First-principles data

ωB97M-V//ωB97X-D3(BJ) gives gaseous AsH(vinyl)⁺ (cation of: hydrido(vinyl)arsenic) a ground-state spin multiplicity of 1. DD-r²SCAN predicts that interstitial H in α-quartz SiO2 [P3221] (net spin 1 μB at charge 0 and 0 μB at charge -1) (remark: one charge is never the lowest (negative U); such values missed their lab check) has an emission width at 0 K (electron capture at charge 0) of 0.57 eV and an emission width at 0 K (hole capture at charge -1) of 0.78 eV. harmonic transition-state theory on optB88-vdW//rev-vdW-DF2 gives scission of surface-bound CHCHCHCHCH into surface-bound CHCHCHCH and CH on the N/Ti termination of TiN(100) (remark: the same calculation in rev-vdW-DF2 missed its lab check on barriers) a log10 of the forward rate constant in s⁻¹ (200 °C) of -3.7, a log10 of the forward rate constant in s⁻¹ (300 °C) of -0.8, a log10 of the forward rate constant in s⁻¹ (400 °C) of 1.3 and a log10 of the backward rate constant in s⁻¹ (300 °C, per site at unit coverages) of 8.3. PBEsol on r²SCAN+rVV10 geometries gives a (10-10) slab in vacuum with 6 cation layers cleaved from bulk wurtzite GaN (space group P6_3mc) (2×1 cell, with 1 H2O taken up on each face per 33 Å² cell) (remark: not checked against measurements) an energy relative to the bulk wurtzite (P63mc) phase and free H2O at 0 K of 108.9 meV per cation. HSE06 predicts that an O vacancy near the interface between monoclinic HfO2(001) and amorphous SiO2, HfO2 on top (0.6 Å into the amorphous SiO2 from interface 1, at a site bonded to 1 Hf + 1 Si) (remark: one site in one model) has a net spin moment (charge state -1) of 1 μB, a shortest distance across the vacancy, Si-Hf (charge state -1) of 2.69 Å and a largest Hirshfeld spin of one atom, on Hf (charge state -1) of 0.66 μB. HSE06 + transition-state theory with a kT/h prefactor gives DB_In (back bonds to 2 P + 1 O) near the Al2O3/InP interface on the In-terminated (001) face of InP (0.4 Å into the InP from interface 2, the lower cation-terminated (001) face of InP against Al2O3, total charge 0, reaction: In• + H2O → In-OH + H) (remark: one path at one site in one model; the released atom ends up bonded, not free; the products have a lower arrangement; not checked against measurements) a log10 of the zero-point-corrected reverse rate per second (at 125 °C) of 8.3 and a log10 of the zero-point-corrected reverse rate per second (at 400 °C) of 10.4. transition-state theory on HSE06-D3(BJ)//r²SCAN+rVV10 predicts that the reaction [C2H5O]* + Hf(NMe2)4 → NMe2* + [C2H5O]Hf(NMe2)3 (Hf(NMe2)4 = tetrakis(dimethylamido)hafnium) at a full inhibitor layer of ethanol (bound by EtOH + OH* → C2H5O* + H2O; 5.6 per nm²) on Cu2O(100) with bridging OH at an areal density of 5.6/nm², standing in for copper's native oxide (1.43 nm² cell, gas at 10 Pa) (remark: not checked against measurements; a higher saddle may lie on the way; from a constrained structure, not a true saddle; in the adsorbed product the ligand only bridges to the surface; with estimated vibrations) has a log10 of the reverse rate constant in s⁻¹ (250 °C) of 8.7. transition-state theory on rev-vdW-DF2//r²SCAN+rVV10 gives pentanenitrile adsorbed on clean W(110) (1.13 nm² cell) (remark: this method missed its lab check on desorption) a Arrhenius activation energy of molecular desorption (250 °C) of 3.65 eV, a log10 of the rate constant of molecular desorption in s⁻¹ (150 °C) of -24.5, a log10 of the rate constant of molecular desorption in s⁻¹ (250 °C) of -16.2, a log10 of the rate constant of molecular desorption in s⁻¹ (350 °C) of -10.5 and a log10 of the rate constant of molecular desorption in s⁻¹ (450 °C) of -6.5. r²SCAN with HSE06 band edges predicts that interstitial Ru in tetragonal BaTiO3 [P4mm] (remark: the perfect host is probably unstable at 0 K; a lower state may be missing; a charge may not be stable) has a zero phonon line (hole capture at charge +2) of 1.98 eV, a relaxation energy (hole capture at charge +2) of 0.95 eV, a mean phonon energy (hole capture at charge +2) of 53 meV, a lower bound on the Huang Rhys factor (hole capture at charge +2) of 17.9, a classical barrier to nonradiative capture (hole capture at charge +2) of 0.28 eV and an emission width at 300 K (hole capture at charge +2) of 0.60 eV. DD-PBE0 predicts that hydrogen interstitial in a-Ga2O3 (remark: a learned potential made the glass; the activation energy is too high, to judge by measurements) has a standard deviation over samples of the long-range migration barrier from the deepest site (charge +1) of 0.14 eV. ωB97M-V//ωB97X-D3(BJ) predicts that the gas-phase dissociation SiFCl2 → SiCl2 + F (remark: not checked against measurements) has a bond dissociation energy at 0 K of 4.47 eV. RPBE on rescaled r²SCAN geometries gives interstitial hydrogen diffusion in WC [#187] (remark: not checked against measurements) a migration barrier for diffusion in three dimensions (without zero-point energy) of 1.34 eV and a migration barrier for diffusion in three dimensions (with zero-point energy from r2SCAN) of 1.35 eV. r²SCAN+rVV10 predicts that a top Al atom (originally bonded to 5 F) carrying 2 Br (the surface has 2 F fewer) on amorphous-state AlF3 (1.39 nm² cell) (remark: one site of one small amorphous model) has a Bader charge of the Al atom of 2.55 e, a total Bader charge of the ligands of -1.54 e, an outward displacement of the Al atom of 0.10 Å, a length of the Al atom's shortest bond to the surface of 1.81 Å and a number of the Al atom's remaining bonds to the surface of 3. r²SCAN-D4/SMD//B3LYP-D4 with no outer waters gives the aqueous-phase complexation reaction As(OH)3 + C6H6O2 ⇌ As(C6H4O2)(OH) + 2 H2O (ligand, in any protonation state: catecholate) (remark: not checked against measurements, and ωB97M-V/SMD's mean absolute error on binding constants is 8.1 log units) a log10 of the equilibrium constant at 25 °C of 0.5. ωB97M-V//ωB97X-D3(BJ) gives RuO3F2 → RuO3F + F (gas phase) (remark: not checked against measurements; spin-contaminated) a bond dissociation energy at 0 K of 1.64 eV. r2SCAN predicts that Ti on Hf's site next to interstitial O in monoclinic HfO2 [P21/c] (charge -2, on the O site with 3 Hf at 2.04 to 2.14 Å) (remark: such values missed their lab check) has an initial-state O 1s binding-energy shift from the perfect crystal (mean over 2 atoms 3.8 Å from the defect's centre) of -0.57 eV, an initial-state O 1s binding-energy shift from the perfect crystal (one atom 4.0 Å from the defect's centre) of -0.64 eV, an initial-state O 1s binding-energy shift from the perfect crystal (one atom 4.2 Å from the defect's centre, the lower in value of 2 sorts there) of -0.61 eV, an initial-state O 1s binding-energy shift from the perfect crystal (one atom 4.2 Å from the defect's centre, the higher in value of 2 sorts there) of -0.10 eV, an initial-state O 1s binding-energy shift from the perfect crystal (one atom 4.5 Å from the defect's centre) of 0.04 eV and an initial-state O 1s binding-energy shift from the perfect crystal (one atom 5.3 Å from the defect's centre) of -0.22 eV. rev-vdW-DF2//r²SCAN+rVV10 predicts that tricarbonyl(trimethylenemethane)ruthenium adsorbed on a full inhibitor layer of methanesulfonic acid (bound by MeSO3H + NH2* → CH3SO3* + NH3; 3.4 per nm²), less one molecule per cell, on amorphous Si3N4 with 4.3×10¹⁴ cm⁻² NH2 and 4.3×10¹⁴ cm⁻² NH (1.16 nm² cell) (remark: not checked against measurements; one patch of a glass that a learned potential made; the slab has a lower form) has a molecular adsorption energy (negative if bound) of -0.58 eV. optB88-vdW//rev-vdW-DF2 gives the reaction Mo(Cp)* + H* → Mo* + CpH* on Si-terminated tetragonal MoSi2(112) (remark: the same calculation in rev-vdW-DF2 missed its lab check; the saddle is only one stage's, and another may be higher; a much lower path may exist; DFT didn't follow the whole path) an activation barrier from the separately adsorbed reactants of 2.92 eV. r²SCAN+rVV10 predicts that the reaction Ru(tmm)(CO)3 → Ru(tmm)(CO)2* + CO* (Ru(tmm)(CO)3 = tricarbonyl(trimethylenemethane)ruthenium) at a full inhibitor layer of pyridine (bound by pyridine → C5H4N* + H*; 3.8 per nm²), less one molecule per cell, on clean (001) surface of C54-TiSi2 (1.57 nm² cell) (remark: not checked against measurements; the slab has a lower form; the top may be a constrained point on the way into the layer) has a transition-state energy (relative to the separated reactants) of 1.81 eV and a shift of the transition-state energy by the inhibitor (inhibited less uninhibited surface, each at its best site) of 4.20 eV. r2SCAN gives Y,Nb-codoped polar orthorhombic ZrO2 (Pca2₁) with 6.25% Y and 6.25% Nb on the cation sites (clamped to the polar phase's (001) plane at -2% biaxial strain, in its own lowest orientation, one quasi-random Zr28Y2Nb2O64 cell) (remark: not checked against measurements) a shortest edge of the pseudocubic cell of 4.979 Å, a middle edge of the pseudocubic cell of 5.187 Å and a longest edge of the pseudocubic cell of 5.311 Å. r²SCAN+rVV10 predicts that one Ni atom on free-standing monolayer 1T-TiS2 with one S vacancy in the upper face (remark: not checked against measurements) has a barrier to pass through the sheet from where it lands (from above) of 1.25 eV and a barrier to pass through the sheet from where it lands (from below) of 1.83 eV. ωB97M-V//ωB97X-D3(BJ) gives the InCl2(CO)⁺ + Cl + 2e⁻ channel in electron ionization of gaseous InCl3(CO) (remark: not checked against measurements) a thermochemical threshold energy at 0 K of 11.46 eV. RPBE//rev-vdW-DF2 predicts that SiIN(C(CH3)(NCH3))(CH3) adsorbed on the nickel-terminated (100) surface of δ-phase Ni2Si (indexed with b < a < c) (remark: the same calculation in rev-vdW-DF2 missed its lab check; an adsorbate has partly split) has a formation energy (against CH4(g), NH3(g), SiH4(g), HI(g) and H2(g)) of 3.38 eV. HSE06 on r²SCAN geometries predicts that the O atom (of those within 4 Å) whose 1s level changes most at an O vacancy holding one H (charge +1) in InGaZnO4 (amorphous, quench rate = 3 K/ps) (remark: such values missed their lab check; a learned potential made the glass; some sites include a lasting rearrangement of the glass) has a size of the quadrupole coupling C_Q of ¹⁷O (mean over 21 sites) of 3.80 MHz, a size of the quadrupole coupling C_Q of ¹⁷O (lowest of 21 sites) of 1.85 MHz, a size of the quadrupole coupling C_Q of ¹⁷O (highest of 21 sites) of 6.49 MHz, a scatter (1σ) of the size of the quadrupole coupling C_Q of ¹⁷O (over 21 sites) of 1.28 MHz, a size of the quadrupole coupling C_Q of ¹⁷O (mean over the 3 sites where it's bonded to 2 In and 1 Ga) of 3.97 MHz and a size of the quadrupole coupling C_Q of ¹⁷O (mean over the 3 sites where it's bonded to 1 In and 2 Ga) of 5.21 MHz.